Simulation summary

Ag(111) bonded to CuAl2-type Ta$_{2}$Si(112) | r2SCAN+rVV10 | work of separation 2.47 J/m² | work of adhesion (at most twice the metal's surface energy) 2.47 J/m² | contact angle 4 degrees | spacing 2.19 Å
film of Fe$_{3}$Al$_{2}$Si$_{4}$(021) on NaF(100) | r2SCAN+rVV10 (remark: this method failed a lab check: work of separation) | work of separation 0.56 J/m²
film of CuCl(100) on BaO$_{2}$(001) | r2SCAN+rVV10 | work of separation 0.50 J/m² | shortest distance across 2.09 Å | interface dipole 1.25 eV
RuAl(110) bonded to sinoite-type Si$_{2}$N$_{2}$O(110) | r2SCAN+rVV10 (remark: this method failed its lab check) | work of separation 2.10 J/m² | work of adhesion (at most twice the metal's surface energy) 2.10 J/m² | contact angle 103 degrees